Computed values

| compound | symmetry | theory | wavenumber of the lowest-lying optical phonon at the Brillouin zone centre (negative if imaginary) [cm⁻¹] | e-ph resistivity at 300 K (I ∥ ab) [μΩ·cm] | phonon-induced electrical resistivity in the c direction at 300 K [μΩ·cm] | electron-phonon coupling strength λ | electron MFP at 300 K [nm] |
|---|---|---|---|---|---|---|---|
| Zr2CSb | P63/mmc | DFT-PBEsol | 79.88 | 19.38 | 31.54 | 0.504 | 5.819 |